First-principles data

compound, symmetry, functional, remark, formation energy from the elements [eV/atom]
Ga2HfIn3Pd6, Cmmm, r²SCAN+SOC, -, -0.62
AgI2K2ORb, I4mm, DFT-LDA, -, -1.26
Au4Ta, I4/m, HSE, -, 0.04
Ga6NP3Sb2, Cm, r²SCAN, -, -0.25
GaNi4Ti, Cmmm, BEEF-vdW, -, -0.25
CHf3Zr, Pm-3m, GGA-PBEsol, -, -0.29
Al4AsN2P, R3m, HSE, -, -0.64
SrCdAgSn2, I-4m2, PET-OMat-S (machine-learned potential), -, -0.37
Ag2In2S3Se3Zn2, P1, DFT-LDA, doubtful: it includes the strain energy of another functional's geometry, -0.50
SrIn2S4, I422, r²SCAN, -, -1.25
BrCs2I4OTa, I4mm, r²SCAN+D3(BJ)-ATM, -, -1.71
Ni2Si2Ta, I4/mmm, RPA@r²SCAN, -, -0.42